DFT results

cubic molybdenum (Mo) (Im-3m), decohesion at a (100) layer of interstitial hydrogen atoms, 20.14 H per nm² or 2 per primitive cell of the plane, neutral cell, cut between atomic planes 1.58 Å apart
functional: DFT-r2SCAN
remark: r2SCAN probably overstates the clean faces' magnetism
rigid-body separation energy E_sep at a crack opening of 0.25 Å: 0.240 J/m2
rigid-body separation energy E_sep at a crack opening of 0.45 Å: 0.716 J/m2
rigid-body separation energy E_sep at a crack opening of 0.65 Å: 1.297 J/m2
rigid-body separation energy E_sep at a crack opening of 0.9 Å: 2.014 J/m2
rigid-body separation energy E_sep at a crack opening of 1.4 Å: 3.106 J/m2
rigid-body separation energy E_sep at a crack opening of 2.2 Å: 3.789 J/m2

PF3⁺ + Mo + 2e⁻ fragmentation channel of gas-phase Mo(PF3) under electron ionization
functional: CCSD(T)//ωB97X-D3(BJ)
remark: not checked against measurements; a ground state's spin is unsure
0 K thermochemical limit for the reaction: 11.41 eV

β-Si3N4(0001) with NH2 and NH coverages of 6.0 and 6.0 nm⁻², band of the twist of NH2 bonded to two Si (mixed with the Mo-N stretch of N bonded to Mo and Si; Si-N stretch of N bonded to Mo and Si; the lower in wavenumber of 2 such; one mode per cell) at the reacting site after the step N-H* + MoF6 → N-MoF5* + HF, 1.5 nm² cell
functional: rev-vdW-DF2
remark: such values missed their lab check in r2SCAN+rVV10; the product may have lower forms
ν̃_harm: 1068 cm^-1

polar orthorhombic (Pca21) HfO2, clamped to the polar phase's (101) plane at -3% biaxial strain, in its own lowest orientation
functional: r²SCAN+rVV10
Q_Bader(Hf), mean: 2.72 e
Q_Bader(O), mean: -1.36 e

amorphous In-Ga-Zn oxide (In:Ga:Zn = 1:1:4), Zn atom (bonded to 5 O; 3.89 Å from the defect) at interstitial H (charge -1; as H on metal; nearest metals Zn at 1.6 Å, Zn at 1.8 Å, In at 2.9 Å, Zn at 3.0 Å and In at 3.3 Å)
functional: HSE06 on r²SCAN geometries
remark: such values missed their lab check; a learned potential made the glass; usually not the lowest form at this charge
C_Q (e²qQ/h) of ⁶⁷Zn: -17.9 MHz

CH3Cl* dissociation to CH3* + Cl* over Si-terminated HfSi(210) (lattice constants b < c < a)
functional: harmonic transition-state theory on RPBE//rev-vdW-DF2
log10(kf/s⁻¹) at 200 °C: 4.6
log10(kf/s⁻¹) at 300 °C: 6.0
log10(kf/s⁻¹) at 400 °C: 7.0
common logarithm of the rate constant of the back reaction in s⁻¹ per site, at 300 °C and unit coverages: -3.4
log10 of the reactive uptake coefficient per gas-surface collision at T = 300 °C: -7.5

a free-standing (100) film of 8 cation layers cut from tetragonal (P42/nmc) ZrO2, indexed on a 3.6 × 3.6 × 5.2 Å cell, at -3% biaxial strain, bare
functional: r²SCAN on r²SCAN+rVV10 geometries
remark: not checked against measurements
E_rel of the parent bulk at equal strain (ref. unstrained bulk m-phase, P21/c): 155.0 meV per cation

Pt in place of one Si atom 0.6 Å below the Si-terminated hexagonal MoSi2(10-11) surface
functional: BEEF-vdW on rescaled rev-vdW-DF2 geometries
remark: the same calculation in rev-vdW-DF2 missed its lab check on pure metals
substitutional formation energy E_form (Pt supplied by solid platinum, Si removed to solid silicon): 0.19 eV
ΔE_seg (this site minus the equivalent site at 4.5 Å depth): -1.23 eV

zinc blende AlN with Er on 50% of the cation sites, stress-free, one quasi-random Al24Er24N48 cell
functional: DFT (LDA)
remark: the same calculation in HSE06 missed its lab check; 4f levels left out
calculated energy band gap (counting any defect levels): 2.4 eV

hydroxyl-terminated α-Al2O3(0001) (bridging OH, 15.3 nm⁻²), ordered monolayer of the silanetriol C4H12O3Si (O-H* + R-Si(OH)3 → O-Si(OH)2R* + H2O, R = butyl)
functional: BEEF-vdW on rev-vdW-DF2 geometries
remark: not checked against measurements; the silanes aren't cross-linked; a small difference, which magnifies errors
ΔE per added molecule (3.41 → 5.11 molecules/nm², ΔE < 0 favorable): 1.5 eV

gas-phase dissociative electron attachment e⁻ + ZnEt2(PMe3) → ZnEt(PMe3) + C2H5⁻
functional: ωB97M-V//ωB97X-D3(BJ)
remark: not checked against measurements
0 K thermochemical limit for the reaction: 3.11 eV

tetragonal (P42/nmc) ZrO2 with Ge on 3.12% of the cation sites and Ti on 3.12% of the cation sites, stress-free, one quasi-random Zr30GeTiO64 cell
functional: DFT-HSE06
remark: not checked against measurements
min(apc, bpc, cpc): 5.065 Å
second-longest pseudocubic lattice parameter: 5.068 Å
max(apc, bpc, cpc): 5.216 Å

an adlayer of CHC on Si-terminated TiSi(210) (axes b < c < a), 0.97 nm² cell
functional: RPBE//rev-vdW-DF2
remark: not checked against measurements; the surface itself rearranges
adlayer formation energy per adsorbate at 6.2/nm², with gaseous CH4 and H2 as reference states: 3.91 eV
adlayer formation energy per adsorbate at 7.2/nm², with gaseous CH4 and H2 as reference states: 4.03 eV
adlayer formation energy per adsorbate at 9.2/nm², with gaseous CH4 and H2 as reference states: 4.15 eV

amorphous In-Zn-O with In:Zn = 5:1, O atom (bonded to 3 In and 1 Zn; 3.26 Å from the defect) at interstitial H (charge -1; as a hydroxyl; nearest metals In at 2.7 Å, In at 2.8 Å, In at 2.8 Å, In at 2.8 Å and In at 2.9 Å)
functional: DFT-r2SCAN
remark: not checked against measurements; a learned potential made the glass; metals trap two of the electrons, and in HSE06 such forms are almost never as stable as charge +1; includes a lasting rearrangement of the glass; without the cell's charged background, about 0.2 eV higher per unit of positive charge; with the core hole its sign may differ
initial-state O 1s core-level binding energy shift relative to the O average in the defect-free film: -0.47 eV
initial-state chemical shift of the O 1s XPS binding energy from the same atom's defect-free value: 0.01 eV

gas-phase dissociative ionization e⁻ + Nb(NEt2) → Nb⁺ + NEt2 + 2 e⁻
functional: PBE0-D3(BJ)//ωB97X-D3(BJ)
remark: not checked against measurements; an atom's spin-orbit lowering may be too small
0 K thermochemical limit for the reaction: 10.20 eV

clean TiN(100) slab, F atom (in F5Mo; bonded to Mo) of the adsorbed product of the step MoF6 → MoF5* + F*, coverage 0.86 per nm²
functional: PBEsol ΔSCF on r²SCAN+rVV10 geometries
remark: its lab check passed, but had no case like this; the program warned about the relaxation's electronic state; may be in another magnetic state; the product may have lower forms
BE(F 1s) relative to the Fermi edge with single-line experimental calibration: 683.27 eV

SiH2(NH2)(NHSiH3) + H2O → SiH2(OH)(NH2) + SiH3(NH2) (in water), undissociated molecules at 1 mol/L in pure water, no explicit solvent
functional: r²SCAN-D4/SMD//B3LYP-D4
remark: checked against only a few measurements
change in Gibbs energy on reaction at 25 °C: -41.1 kJ mol⁻¹

aqueous half-reaction [Cu(C5H5N)(H2O)4]²⁺ + e⁻ ⇌ [Cu(C5H5N)(H2O)2]⁺ + 2 H2O, ligand, in any protonation state: pyridine
functional: ωB97M-V/SMD//B3LYP-D4 with 12 explicit outer waters
remark: the method's mean absolute error on like measurements is 0.19 V
E°_red (vs. SHE): 0.15 V

gaseous CrO2(NH2)2, name: diamidodioxochromium
functional: CCSD(T)//ωB97X-D3(BJ)
remark: not checked against measurements; a structure keeps a stray imaginary mode
vertical ionization potential: 9.51 eV
ionization energy (adiabatic): 9.38 eV

clean W(110), N atom (in C6H6N; bonded to H and C, and to 2 W of the surface) of the adsorbed product of the step aniline → NHPh* + H* (aniline dissociates at a bond to H), coverage 0.88 per nm²
functional: r²SCAN+rVV10
remark: the product may have lower forms
N-H bond distance: 1.02 Å
N-C bond distance: 1.46 Å
shortest N–W_surf bond distance: 2.11 Å
maximum bond length r_max(N–W_surf): 2.35 Å
height z (z = 0 at the top heavy atom of the adsorbate-free surface): 1.8 Å

fluorinated (111) face of MgO with 13.1 bridging fluorine atoms per square nanometer, after exchange of 2.2 oxygen atoms per square nanometer for 2 F each, 0.92 nm² cell
functional: r²SCAN+rVV10
remark: a rebuilt layer, which a real surface needn't reach
average Bader charge of added F bonded to 4 Mg, at least one of which lies more than 0.6 Å above it: -0.93 e
mean length of the bonds from added F to its Mg neighbours (4 bonded, one or more over 0.6 Å higher than the F): 2.080 Å

gas-phase dipolar dissociation e⁻ + NbF5(CO) → NbF5⁻ + CO⁺ + e⁻
functional: PBE0-D3(BJ)//ωB97X-D3(BJ)
remark: not checked against measurements
0 K thermochemical limit for the reaction: 12.49 eV

O vacancy near the interface of amorphous Al2O3 on the (001) surface of bixbyite In2O3, 1.2 Å into the amorphous Al2O3 from interface 1, total charge +2, reaction: H in the O vacancy + H on a nearby anion → the vacancy + H2
functional: HISS + transition-state theory with a kT/h prefactor
remark: one path at one site in one model; not checked against measurements
base-10 logarithm of the reverse rate constant (s⁻¹) including zero-point energy at 125 °C: 6.6
base-10 logarithm of the reverse rate constant (s⁻¹) including zero-point energy at 400 °C: 9.4

the aqueous cleavage of the Si-F bond of Si(OH)F2-F by OH⁻, 3 further explicit waters, etchant at 1 mol/L, associative path
functional: ωB97M-V/C-PCM//B3LYP-D4
remark: this method missed its lab check; the change with temperature is unreliable
per-bond log10 TST rate (rate in s⁻¹) for 1 M etchant at T = 80 °C: 5.5